Relaxed structures from a DFT study of CCCH2CC(O)O adsorbed on Ir(100)

They can include metastable forms and reference structures, such as a clean host or a free molecule. Learned potentials proposed many of the starting structures, and made any amorphous part.

A slab (C5H2Ir80O2), relaxed in rev-vdW-DF2 with the first 48 atoms held:
89
Lattice="10.9144 0 0 0 10.9144 0 0 0 25" pbc="T T F"
Ir 0 0 6
Ir 2.729 0 6
Ir 5.457 0 6
Ir 8.186 0 6
Ir 0 2.729 6
Ir 2.729 2.729 6
Ir 5.457 2.729 6
Ir 8.186 2.729 6
Ir 0 5.457 6
Ir 2.729 5.457 6
Ir 5.457 5.457 6
Ir 8.186 5.457 6
Ir 0 8.186 6
Ir 2.729 8.186 6
Ir 5.457 8.186 6
Ir 8.186 8.186 6
Ir 1.364 1.364 7.929
Ir 4.093 1.364 7.929
Ir 6.822 1.364 7.929
Ir 9.55 1.364 7.929
Ir 1.364 4.093 7.929
Ir 4.093 4.093 7.929
Ir 6.822 4.093 7.929
Ir 9.55 4.093 7.929
Ir 1.364 6.822 7.929
Ir 4.093 6.822 7.929
Ir 6.822 6.822 7.929
Ir 9.55 6.822 7.929
Ir 1.364 9.55 7.929
Ir 4.093 9.55 7.929
Ir 6.822 9.55 7.929
Ir 9.55 9.55 7.929
Ir 0 0 9.859
Ir 2.729 0 9.859
Ir 5.457 0 9.859
Ir 8.186 0 9.859
Ir 0 2.729 9.859
Ir 2.729 2.729 9.859
Ir 5.457 2.729 9.859
Ir 8.186 2.729 9.859
Ir 0 5.457 9.859
Ir 2.729 5.457 9.859
Ir 5.457 5.457 9.859
Ir 8.186 5.457 9.859
Ir 0 8.186 9.859
Ir 2.729 8.186 9.859
Ir 5.457 8.186 9.859
Ir 8.186 8.186 9.859
Ir 1.358 1.35 11.828
Ir 4.093 1.368 11.81
Ir 6.828 1.35 11.828
Ir 9.55 1.356 11.821
Ir 1.369 4.09 11.805
Ir 4.093 4.091 11.819
Ir 6.817 4.09 11.805
Ir 9.55 4.08 11.777
Ir 4.093 6.825 11.816
Ir 9.55 6.822 11.768
Ir 1.383 6.852 11.794
Ir 6.803 6.851 11.794
Ir 4.093 9.549 11.815
Ir 9.55 9.546 11.853
Ir 1.332 9.56 11.873
Ir 6.854 9.56 11.873
Ir 2.751 0.004 13.647
Ir 5.435 0.004 13.647
Ir 2.731 2.729 13.637
Ir 5.455 2.729 13.637
Ir 2.727 5.458 13.623
Ir 5.459 5.458 13.623
Ir 2.739 8.181 13.647
Ir 5.446 8.181 13.647
Ir 0.058 0.024 13.728
Ir 8.128 0.024 13.728
Ir 0.011 2.761 13.67
Ir 8.175 2.761 13.671
Ir 0.049 5.43 13.666
Ir 8.137 5.43 13.666
Ir 8.2 8.133 13.717
Ir 10.9 8.133 13.717
C 9.551 6.757 14.797
C 9.551 2.887 15.244
C 9.55 5.395 15.182
O 9.55 0.383 15.283
C 9.55 1.609 16.026
C 9.55 4.192 16.104
H 8.661 4.205 16.76
H 10.439 4.206 16.761
O 9.55 1.533 17.227

A slab (C5H2Ir80O2), relaxed in rev-vdW-DF2 with the first 48 atoms held:
89
Lattice="10.9144 0 0 0 10.9144 0 0 0 25" pbc="T T F"
Ir 0 0 6
Ir 2.729 0 6
Ir 5.457 0 6
Ir 8.186 0 6
Ir 0 2.729 6
Ir 2.729 2.729 6
Ir 5.457 2.729 6
Ir 8.186 2.729 6
Ir 0 5.457 6
Ir 2.729 5.457 6
Ir 5.457 5.457 6
Ir 8.186 5.457 6
Ir 0 8.186 6
Ir 2.729 8.186 6
Ir 5.457 8.186 6
Ir 8.186 8.186 6
Ir 1.364 1.364 7.929
Ir 4.093 1.364 7.929
Ir 6.822 1.364 7.929
Ir 9.55 1.364 7.929
Ir 1.364 4.093 7.929
Ir 4.093 4.093 7.929
Ir 6.822 4.093 7.929
Ir 9.55 4.093 7.929
Ir 1.364 6.822 7.929
Ir 4.093 6.822 7.929
Ir 6.822 6.822 7.929
Ir 9.55 6.822 7.929
Ir 1.364 9.55 7.929
Ir 4.093 9.55 7.929
Ir 6.822 9.55 7.929
Ir 9.55 9.55 7.929
Ir 0 0 9.859
Ir 2.729 0 9.859
Ir 5.457 0 9.859
Ir 8.186 0 9.859
Ir 0 2.729 9.859
Ir 2.729 2.729 9.859
Ir 5.457 2.729 9.859
Ir 8.186 2.729 9.859
Ir 0 5.457 9.859
Ir 2.729 5.457 9.859
Ir 5.457 5.457 9.859
Ir 8.186 5.457 9.859
Ir 0 8.186 9.859
Ir 2.729 8.186 9.859
Ir 5.457 8.186 9.859
Ir 8.186 8.186 9.859
Ir 4.089 1.348 11.813
Ir 1.362 1.356 11.8
Ir 6.833 1.354 11.813
Ir 9.559 1.364 11.824
Ir 1.362 4.115 11.802
Ir 4.091 4.095 11.783
Ir 6.831 4.099 11.825
Ir 9.543 4.084 11.836
Ir 1.364 6.824 11.808
Ir 4.097 6.828 11.824
Ir 6.814 6.826 11.815
Ir 9.551 6.816 11.81
Ir 1.367 9.537 11.8
Ir 4.103 9.549 11.828
Ir 6.82 9.566 11.841
Ir 9.537 9.559 11.822
Ir 0.03 2.726 13.623
Ir 0.004 5.466 13.64
Ir 8.189 5.482 13.644
Ir 0.002 8.182 13.634
Ir 2.717 8.185 13.637
Ir 8.189 8.162 13.635
Ir 0.023 10.902 13.626
Ir 2.707 10.898 13.628
Ir 5.433 0.015 13.748
Ir 2.677 2.694 13.686
Ir 5.531 2.729 13.7
Ir 8.215 2.79 13.685
Ir 2.726 5.452 13.737
Ir 5.449 5.452 13.742
Ir 5.456 8.196 13.652
Ir 8.207 10.823 13.7
C 4.082 4.436 14.847
O 8.112 1.322 15.239
C 3.997 3.071 15.187
C 5.654 1.42 15.313
C 6.949 1.261 16.03
C 4.539 2.049 16.174
H 3.757 1.342 16.491
H 4.968 2.525 17.07
O 7.064 1.097 17.218

A slab (C5H2Ir80O2), relaxed in rev-vdW-DF2 with the first 48 atoms held:
89
Lattice="10.9144 0 0 0 10.9144 0 0 0 25" pbc="T T F"
Ir 0 0 6
Ir 2.729 0 6
Ir 5.457 0 6
Ir 8.186 0 6
Ir 0 2.729 6
Ir 2.729 2.729 6
Ir 5.457 2.729 6
Ir 8.186 2.729 6
Ir 0 5.457 6
Ir 2.729 5.457 6
Ir 5.457 5.457 6
Ir 8.186 5.457 6
Ir 0 8.186 6
Ir 2.729 8.186 6
Ir 5.457 8.186 6
Ir 8.186 8.186 6
Ir 1.364 1.364 7.929
Ir 4.093 1.364 7.929
Ir 6.822 1.364 7.929
Ir 9.55 1.364 7.929
Ir 1.364 4.093 7.929
Ir 4.093 4.093 7.929
Ir 6.822 4.093 7.929
Ir 9.55 4.093 7.929
Ir 1.364 6.822 7.929
Ir 4.093 6.822 7.929
Ir 6.822 6.822 7.929
Ir 9.55 6.822 7.929
Ir 1.364 9.55 7.929
Ir 4.093 9.55 7.929
Ir 6.822 9.55 7.929
Ir 9.55 9.55 7.929
Ir 0 0 9.859
Ir 2.729 0 9.859
Ir 5.457 0 9.859
Ir 8.186 0 9.859
Ir 0 2.729 9.859
Ir 2.729 2.729 9.859
Ir 5.457 2.729 9.859
Ir 8.186 2.729 9.859
Ir 0 5.457 9.859
Ir 2.729 5.457 9.859
Ir 5.457 5.457 9.859
Ir 8.186 5.457 9.859
Ir 0 8.186 9.859
Ir 2.729 8.186 9.859
Ir 5.457 8.186 9.859
Ir 8.186 8.186 9.859
Ir 1.352 1.374 11.822
Ir 4.095 1.351 11.8
Ir 6.831 1.363 11.828
Ir 9.549 1.38 11.841
Ir 1.374 4.093 11.824
Ir 4.09 4.085 11.8
Ir 6.818 4.076 11.813
Ir 9.562 4.083 11.813
Ir 1.358 6.812 11.836
Ir 4.091 6.844 11.802
Ir 6.819 6.823 11.783
Ir 9.56 6.827 11.825
Ir 1.365 9.544 11.81
Ir 4.093 9.552 11.808
Ir 6.826 9.556 11.824
Ir 9.543 9.555 11.815
Ir 5.446 -0.001 13.637
Ir 2.752 2.716 13.626
Ir 5.435 2.713 13.628
Ir 2.758 5.454 13.623
Ir 0.003 8.211 13.644
Ir 2.733 8.194 13.64
Ir 0.003 10.891 13.635
Ir 2.731 10.911 13.634
Ir 8.185 0.01 13.652
Ir 0.021 2.637 13.7
Ir 8.162 2.743 13.748
Ir 5.406 5.422 13.686
Ir 0.029 5.518 13.685
Ir 8.26 5.457 13.7
Ir 5.455 8.181 13.737
Ir 8.178 8.18 13.743
C 6.811 7.164 14.847
O 10.841 4.05 15.239
C 6.727 5.798 15.187
C 8.384 4.147 15.313
C 9.678 3.987 16.03
C 7.268 4.776 16.173
H 6.486 4.069 16.488
H 7.696 5.251 17.071
O 9.793 3.822 17.218

A slab (C5H2Ir80O2), relaxed in rev-vdW-DF2 with the first 48 atoms held:
89
Lattice="10.9144 0 0 0 10.9144 0 0 0 25" pbc="T T F"
Ir 0 0 6
Ir 2.729 0 6
Ir 5.457 0 6
Ir 8.186 0 6
Ir 0 2.729 6
Ir 2.729 2.729 6
Ir 5.457 2.729 6
Ir 8.186 2.729 6
Ir 0 5.457 6
Ir 2.729 5.457 6
Ir 5.457 5.457 6
Ir 8.186 5.457 6
Ir 0 8.186 6
Ir 2.729 8.186 6
Ir 5.457 8.186 6
Ir 8.186 8.186 6
Ir 1.364 1.364 7.929
Ir 4.093 1.364 7.929
Ir 6.822 1.364 7.929
Ir 9.55 1.364 7.929
Ir 1.364 4.093 7.929
Ir 4.093 4.093 7.929
Ir 6.822 4.093 7.929
Ir 9.55 4.093 7.929
Ir 1.364 6.822 7.929
Ir 4.093 6.822 7.929
Ir 6.822 6.822 7.929
Ir 9.55 6.822 7.929
Ir 1.364 9.55 7.929
Ir 4.093 9.55 7.929
Ir 6.822 9.55 7.929
Ir 9.55 9.55 7.929
Ir 0 0 9.859
Ir 2.729 0 9.859
Ir 5.457 0 9.859
Ir 8.186 0 9.859
Ir 0 2.729 9.859
Ir 2.729 2.729 9.859
Ir 5.457 2.729 9.859
Ir 8.186 2.729 9.859
Ir 0 5.457 9.859
Ir 2.729 5.457 9.859
Ir 5.457 5.457 9.859
Ir 8.186 5.457 9.859
Ir 0 8.186 9.859
Ir 2.729 8.186 9.859
Ir 5.457 8.186 9.859
Ir 8.186 8.186 9.859
Ir 6.828 1.347 11.801
Ir 1.367 1.389 11.833
Ir 4.086 1.372 11.819
Ir 9.561 1.366 11.823
Ir 1.37 4.092 11.823
Ir 4.101 4.089 11.82
Ir 6.826 4.087 11.801
Ir 9.549 4.083 11.818
Ir 1.373 6.811 11.821
Ir 4.085 6.808 11.827
Ir 6.814 6.836 11.793
Ir 9.551 6.83 11.804
Ir 4.106 9.549 11.804
Ir 6.839 9.536 11.83
Ir 1.358 9.554 11.81
Ir 9.554 9.555 11.824
Ir 0.006 0.02 13.641
Ir 8.187 0.001 13.639
Ir 5.481 2.715 13.626
Ir 8.17 2.708 13.624
Ir 5.478 5.451 13.619
Ir 0.041 8.217 13.645
Ir 2.741 8.209 13.632
Ir 5.449 8.184 13.639
Ir 2.736 10.891 13.631
Ir 5.46 10.913 13.636
Ir 2.755 2.637 13.695
Ir 10.898 2.735 13.746
Ir 8.123 5.389 13.696
Ir 2.753 5.521 13.69
Ir 0.062 5.499 13.76
Ir 8.183 8.235 13.778
C 8.96 6.954 14.969
O 2.674 4.047 15.235
C 9.492 5.721 15.243
C 0.218 4.107 15.321
C 1.517 3.97 16.033
C 10.006 4.683 16.206
H 9.224 3.961 16.494
H 10.422 5.134 17.122
O 1.643 3.812 17.221
